Calculated properties

| crystal | symmetry | system | functional | remark | result |
|---|---|---|---|---|---|
| tetragonal Ni2PtRh(110) surface | #99 | 7.5-Å-thick slab | vdW-DF2 | doubtful: it includes the strain energy of another functional's geometry | E_surf 1.61 J/m2 |
| monoclinic CaGe2MnO7 | #5 | F atom occupying an O lattice site (site 2 of 4), 1 in every 21 substituted | PBEsol+U | - | total spin moment ms of the cell 10 μ_B; maximum local spin moment 3.849 μ_B |
| orthorhombic ordered RbI0.25Cl1.75 | #38 | - | r2SCAN+rVV10 | doubtful | hole conductivity effective mass (directional harmonic mean) 1.337 m_e |
| tetragonal Hf3Si2(101) surface | #127 | 9.6-Å-thick slab | PBEsol | - | electronic DOS in a window of about ±0.2 eV centered on the Fermi energy 0.809 states/eV per atom |
| cubic CoFeTiV(110) surface | #216 | 6.1-Å-thick slab | BEEF-vdW | - | electronic DOS in a window of about ±0.2 eV centered on the Fermi energy 0.968 states/eV per atom; spin polarization around the Fermi energy 14.47 %; maximum local spin moment 0.997 μ_B |
| Zr3Au | P4/mmm | (110) surface, 9.0 Å film | PBEsol | - | electronic DOS in a window of about ±0.2 eV centered on the Fermi energy 1.350 states/eV per atom |
| tetragonal Cd2HgMgSe4 | #121 | - | HSE06 | - | calculated band gap Eg 1.58 eV |
| MnNiSe2 | P-3m1 | - | LDA | doubtful | electronic DOS in a window of about ±0.2 eV centered on the Fermi energy 0.458 states/eV per atom; avg. Fermi velocity vF 3.132 10⁵ m/s; spin polarization around the Fermi energy 42.65 %; maximum local spin moment 3.756 μ_B |
| rhombohedral As2MgSn2(11-20) surface | #166 | 6.1-Å-thick slab | r2SCAN | - | conduction band minimum below the vacuum level 3.81 eV |
| orthorhombic GeLa3S2(100) surface | #71 | 8.5-Å-thick slab | HSE06 | - | E_vac − EF 2.66 eV |
| orthorhombic AgCa4CuN2(010) surface | #38 | 8.8-Å-thick slab | r2SCAN+D3(BJ) | - | E_vac − EF 2.98 eV |
| trigonal S8TaV2W | #156 | neutral S-site vacancy (site 6 of 8), simulation box of 36 atoms | rev-vdW-DF2 | - | mean radial displacement of the defect's first coordination shell (positive outward) 0.355 Å; maximum displacement of a host atom from its unrelaxed position 1.398 Å |
| Sc2As | P-62m | - | PET-MAD-S 1.6 (machine-learned potential) | - | atomic volume 19.7 Å3/atom |
| hexagonal AlCa3Na3Sb4 | #186 | Lu atom occupying a Ca lattice site, 1 in every 12 substituted | HSE06 | - | calculated widest gap in the density of states around EF 0.671 eV; calculated energy gap between occupied and unoccupied states 0.000 eV |
| monoclinic Pb6S5Te | #10 | - | r2SCAN | doubtful | effective mass of electrons 0.17 m_e |
| YbOs2 | P63/mmc | Ca substituting for Yb, 1 in 12 | PBEsol | - | electronic DOS in a window of about ±0.4 eV centered on the Fermi energy 2.790 states/eV per atom |